Simulation summary

compound	symmetry	functional	average volume of lanthanum atoms by Bader partitioning [Å^3]	average volume of tantalum atoms by Bader partitioning [Å^3]	average volume of niobium atoms by Bader partitioning [Å^3]	average volume of ruthenium atoms by Bader partitioning [Å^3]
LaTaNbRu2	I-4m2	r2SCAN meta-GGA	22.2	17.1	16.1	24.5